Computed values

Hf3Zr4TiN8 in Cm was studied in r²SCAN, where its density of states within about 0.4 eV of the Fermi level equals 0.331 states/eV per atom. Li_Ag in Ag2Pd9Nb in P4/mmm, no. 123 (1 in 4) was studied in HSE, where its density of states within about 0.4 eV of the Fermi level equals 0.509 states/eV per atom. Within PET-MAD-S 1.6 (machine-learned potential), PdAu4SnAs2 in Immm is found to have a volume of 19 Å³/atom. Within r²SCAN+rVV10, O_N (next to 4 Hf and 2 Zr) in ZrHf3N2 in C2/m, no. 12 (1 in 12) is found to have a density of states within about 0.4 eV of the Fermi level of 0.606 states/eV per atom. A 2D slab of InSbO3 in R-3, no. 148 (2 layers) was studied in rev-vdW-DF2 (remark: doubtful), where its mean electron effective mass equals 1.89 m_e. Within HSE, V_Ir^{0} (next to 2 In and 10 Ir) in InIr7 in Fm-3m, no. 225 (32-atom cell, Ir-rich) (remark: doubtful: it includes the strain energy of another functional's geometry) is found to have a formation energy of 1.9 eV. Within r²SCAN, the Cr3Ca2O8 (110) surface in C2/m, no. 12 (15.3 Å film) is found to have a largest spin moment on one atom of 2.410 μB. As_O in wakefieldite (yttrium vanadate) (1 in 24) was studied in GGA-PBEsol, where its substitution energy equals 7.3 eV. Within HSE, In5GaSb6 in C2 is found to have a calculated band gap of 0.3 eV. RbKCs2Te4Se2 in Cm, no. 8 was studied in GGA-PBEsol (remark: doubtful: the gap is so narrow that the bands may be inverted), where its hole mass (harmonic mean over directions) equals 0.310 m_e. A 2D slab of SnV2ZrSe8 in C2, no. 5 (1 layer) was studied in rVV10, where its density of states within about 0.2 eV of the Fermi level equals 0.452 states/eV per atom, its spin polarisation near the Fermi level equals 75.61 % and its largest spin moment on one atom equals 1.280 μB. Within MACE-MPA-0 (machine-learned potential), Al2Rh3Fe in P4/mmm, no. 123 is found to have an elastic constant C44 of 112.7 GPa, a Poisson's ratio (Hill average) of 0.306, a longitudinal speed of sound in a polycrystal of 6.237 km/s, a transverse speed of sound in a polycrystal of 3.296 km/s and an elastic Debye temperature of 459.7 K. Pd_i^{0} in CuPdLa2Ge2 in P-6m2, no. 187 (24-atom cell) was studied in HSE12, where its density of states within about 0.4 eV of the Fermi level equals 0.333 states/eV per atom. The (100) surface of Ca3Ag2F8 in P2/m (13.3 Å film) was studied in vdW-DF3-opt1 (remark: doubtful: it includes the strain energy of another functional's geometry), where its surface energy equals 0.4 J/m2. The (10-10) surface of CaY2Cu6 in P6/mmm (18.8 Å film) was studied in r²SCAN, where its mean distance to the nearest neighbour equals 2.598 Å, its distance between the film's outermost nuclei equals 16.80 Å and its shortest distance between two atoms equals 2.395 Å. Within rev-vdW-DF2, a sheet of NiPSe3 in R-3 (1 layer) (remark: not the ground state) is found to have a net magnetic moment of 0.2 μB/atom. A (100)-oriented slab of CuAuRb2Te2 (about 8 Å thick (on the ordered crystal's own axes), with Cs for the outermost Rb) was studied in HSE, where its electron affinity equals 1.6 eV. A neutral Ir vacancy (next to 12 Ir) in NbIr7 in Fm-3m (32-atom cell, Ir-rich) was studied in HSE (remark: doubtful: it includes the strain energy of another functional's geometry), where its formation energy equals 2.3 eV. Mg2Ag3PdZn2 in Fmmm was studied in GGA-PBEsol, where its density of states within about 0.4 eV of the Fermi level equals 0.299 states/eV per atom and its highest zone-centre vibration of the computed cell equals 282.1 cm⁻¹. Within GGA-PBEsol, the ZnLiFrPo2 (100) surface in I-4m2, no. 119 (9.1 Å film) is found to have an electron affinity of 3.3 eV. Within HSE, V_Sb^{0} in LaSr2SbO6 in P21/c, no. 14 (40-atom cell, from the pure elements) (remark: doubtful: it includes the strain energy of another functional's geometry) is found to have a formation energy of 14.5 eV. Within r²SCAN+D3(BJ), the (11-20) surface of Zr3NbC2N2 in P-6m2 (7.9 Å film) is found to have a surface energy of 3.4 J/m2. ScNiPt3Au in R3m was studied in GGA-PBEsol, where its transverse speed of sound in a polycrystal equals 2.321 km/s and its elastic Debye temperature equals 309.2 K. the PdFeLa2O6 (11-20) surface in R-3, no. 148 (5.6 Å film) was studied in HISS (remark: not the ground state), where its electron affinity equals 5.0 eV. the Bi2SmLi3 (10-10) surface in P-3m1, no. 164 (8.1 Å film) was studied in PBEsol+SOC, where its surface energy equals 0.8 J/m2. Within vdW-DF-cx, Fe2Ir4GaAl in P4/mmm is found to have a density of states within about 0.4 eV of the Fermi level of 0.786 states/eV per atom, a spin polarisation near the Fermi level of -65.57 % and a largest spin moment on one atom of 3.072 μB. Within HSE, the (110) surface of LaYRhCu in F-43m (7.4 Å film) is found to have a work function of 3.0 eV. V_Sr^{0} in PtIrSr6 in P-31c, no. 163 (32-atom cell) was studied in GGA-PBEsol, where its density of states within about 0.4 eV of the Fermi level equals 0.602 states/eV per atom. Within HSE, the AlCu2BSe4 (100) surface in I-4, no. 82 (5.4 Å film) (remark: doubtful: the cells may differ in a second way, such as a distortion that only some of them made, so their differences needn't come from the stated change) is found to have an electron affinity of 4.2 eV. B_C (site 3 of 5) in Ti2WSi2C5 in R3m, no. 160 (1 in 20) was studied in r²SCAN, where its density of states within about 0.4 eV of the Fermi level equals 0.209 states/eV per atom. Cd_Cu in Cu2AuLa2 in P4/mbm, no. 127 (1 in 12) was studied in GGA-PBEsol, where its substitution energy equals 0.2 eV. Within r²SCAN, the (110) surface of ZnAl3 in P4/mmm (4.0 Å film) (remark: doubtful) is found to have a density of states within about 0.2 eV of the Fermi level of 0.382 states/eV per atom.